DFT results

YPtGa3 (space group I-4m2), neutral V_Pt defect, 25 atoms per supercell, pure elements as reference; r2SCAN+D3(BJ)-ATM (remark: doubtful: it includes the strain energy of another functional's geometry); formation energy E_f: 2.06 eV
InAlO3 (space group R3m), neutral In_i defect, 35 atoms per supercell, pure elements as reference; DFT (PBE); formation energy E_f: 5.69 eV
HfSi5N8 (space group I-4), neutral Si vacancy (site 2 of 2), 28-atom cell, from the pure elements; DFT (PBEsol) (remark: doubtful: the cell, or its vacuum, may be too small for this result); formation energy E_f: 8.08 eV
Sn5Si7 (space group P3m1), neutral F interstitial, 36-atom cell, Sn-rich; DFT (PBE); formation energy E_f: -2.59 eV
TlAlF4 (space group I4/mcm), neutral F vacancy (2-fold site), 24-atom cell, from the pure elements; DFT-LDA (remark: doubtful: it includes the strain energy of another functional's geometry); formation energy E_f: 6.94 eV
M'-type yttrium orthotantalate, neutral V_Y defect, 24 atoms per supercell, pure elements as reference; SevenNet-l3i5 (machine-learned potential); formation energy E_f: 12.95 eV
TiPdGe (space group P31m), neutral Ge vacancy (next to 6 Pd and 3 Ti), 27-atom cell, from the pure elements; PET-OMat-S (machine-learned potential); formation energy E_f: 1.25 eV
Ti8C5 (space group R-3m), neutral V_C defect (site 1 of 3), supercell size: 26 atoms, chemical potential limit: C-rich; PET-OMat-S (machine-learned potential); formation energy E_f: 2.66 eV
chalcopyrite CdGeAs2 (space group I-42d), neutral Cd vacancy, 32-atom cell, from the pure elements; r2SCAN meta-GGA; formation energy E_f: 2.38 eV
FeNiB2 (space group Amm2), neutral V_B defect (site 1 of 2), 24 atoms per supercell, pure elements as reference; DFT (PBEsol); formation energy E_f: 1.04 eV
PtCuAl4 (space group P4/mmm), neutral H interstitial, 24-atom cell, from the pure elements; DFT (PBE) (remark: doubtful: it includes the strain energy of another functional's geometry); formation energy E_f: 0.54 eV
HfZrS2Te2 (space group Pm), neutral Zr_Hf defect (site 2 of 2), 24 atoms per supercell, pure elements as reference; LAK (remark: doubtful: it includes the strain energy of another functional's geometry); formation energy E_f: -0.08 eV
HfTa2C3 (space group P2/m), neutral V_Ta defect (site 2 of 3), 24 atoms per supercell, pure elements as reference; DFT (PBE) (remark: doubtful: it includes the strain energy of another functional's geometry); formation energy E_f: 5.18 eV
In2Ga2P3As (space group R3m), neutral V_In defect (next to 4 P), 32 atoms per supercell, pure elements as reference; DFT (PBEsol); formation energy E_f: 3.52 eV
C15 ZrMo2, neutral B_i defect, supercell size: 24 atoms, chemical potential limit: Zr-rich; rSCAN (remark: doubtful: it includes the strain energy of another functional's geometry); formation energy E_f: 1.21 eV
ordered ZnS0.6Te0.4 (space group C2), neutral V_Zn defect (site 3 of 3), 40 atoms per supercell, pure elements as reference; PBE+D3 (remark: doubtful: it includes the strain energy of another functional's geometry); formation energy E_f: 2.45 eV
TiVGe4 (space group F222), neutral Ti_V defect, 36 atoms per supercell, pure elements as reference; r2SCAN+SOC (remark: doubtful: it includes the strain energy of another functional's geometry); formation energy E_f: -0.95 eV
Bi5SbTe6 (space group P3m1), neutral V_Bi defect (site 2 of 5), 36 atoms per supercell, pure elements as reference; revPBE+D3(BJ) (remark: doubtful: it includes the strain energy of another functional's geometry); formation energy E_f: 2.17 eV
ScGaAl2O6 (space group Cm), neutral Al vacancy (site 1 of 2), 30-atom cell, from the pure elements; DFT (PBEsol); formation energy E_f: 12.65 eV
aktashite (Cu6Hg3As4S12), neutral V_As defect (site 2 of 2), 25 atoms per supercell, pure elements as reference; DFT (PBE) (remark: doubtful: it includes the strain energy of another functional's geometry); formation energy E_f: 1.22 eV
NbMo2 (space group P-3m1), neutral V_Mo defect, supercell size: 27 atoms, chemical potential limit: Nb-rich; DFT (PBEsol); formation energy E_f: 3.72 eV
MgH4ZnO4, neutral O vacancy (2-fold site) in a sheet, 20-atom cell, from the pure elements; MACE-MPA-0 (machine-learned potential); formation energy E_f: 4.08 eV
Hf3Ti3C2N4 (space group Cm), neutral Hf vacancy (next to 3 C and 3 N), 36-atom cell, from the pure elements; r2SCAN+SOC (remark: doubtful: it includes the strain energy of another functional's geometry); formation energy E_f: 4.64 eV
Hf2ZrTiO8 (space group Pm), neutral V_O defect (next to 1 Hf and 2 Zr), 24 atoms per supercell, pure elements as reference; MACE-MPA-0 (machine-learned potential); formation energy E_f: 4.98 eV